First-principles data

We ran HSE06@PBE on ordered Ge0.5Si0.5O2 in No. 20 (-1% strain applied along the [001] axis) and found that its computed E_gap is 6.09 eV.

When a two-dimensional structure of ZrPtS2Se2 is calculated with LDA (remark: doubtful), the CBM depth below vacuum is 5.26 eV.

When LiHgC12 (lithium mercury carbide) in No. 191 is calculated with GFN1-xTB (tight binding), the softest optical mode frequency at q = 0 (negative if unstable) is 11.79 cm-1.

We ran PBEsol on Sr2ZrHfO6 in P4/mmm (at 8 GPa) and found that its volume per atom is 13.3 A^3/atom.